amorphous multicomponent oxide with In, Ga and Zn cations in a mole ratio of 1:4:1, O atom (bonded to 3 Ga and 1 Zn; 2.31 Å from the defect) at an O vacancy holding one H (charge +1; as H on metal; the missing O was bonded to 1 In, 1 Ga and 2 Zn; nearest metals Zn at 1.9 Å, Zn at 1.9 Å, In at 2.2 Å, Ga at 2.5 Å and Ga at 3.6 Å) by LAK on r2SCAN geometries (remark: such values missed their lab check; a learned potential made the glass) -> ¹⁷O quadrupole coupling C_Q (eQV_zz/h) 1.32 MHz
Pt on Ru's site in amorphous Ru70Ta30, mean over sites by PBEsol on r2SCAN geometries (remark: not checked against measurements; a learned potential made the glass; sites were chosen for an easy hop of the host's atom) -> defect-pair binding energy with a neighbouring V_Ru (positive: attractive, negative: repulsive) 0.15 eV, jump barrier into an adjacent ruthenium vacancy 0.26 eV
a-In-Ga-O (cation ratio In:Ga = 2:1), O atom (neighbours In at 2.05 Å (which has 7 O), In at 2.09 Å (5 O), Ga at 2.11 Å (5 O), In at 2.14 Å (5 O); 2.52 Å from the defect) at interstitial H (charge -1; as H on metal; nearest metals Ga at 1.6 Å, In at 2.1 Å, In at 2.6 Å, In at 3.2 Å and In at 3.5 Å) by HSE06 on r2SCAN geometries (remark: such values missed their lab check; a learned potential made the glass; usually not the lowest form at this charge) -> ¹⁷O quadrupole coupling C_Q (eQV_zz/h) 2.23 MHz, electric field gradient asymmetry parameter 0.58
amorphous In-Ga-Zn oxide (In:Ga:Zn = 2:1:1), In atom (bonded to 6 O; 3.21 Å from the defect) at an O vacancy holding two H (charge +2; as one H on metal and a hydroxyl; the missing O was bonded to 1 In, 2 Ga and 1 Zn; nearest metals Ga at 1.7 Å, Zn at 2.0 Å, In at 2.2 Å, Ga at 2.9 Å and In at 3.8 Å) by r2SCAN (remark: such values missed their lab check, which had only other elements; a learned potential made the glass) -> ¹¹⁵In nuclear quadrupole coupling constant (C_Q) 96 MHz, electric field gradient asymmetry parameter 0.46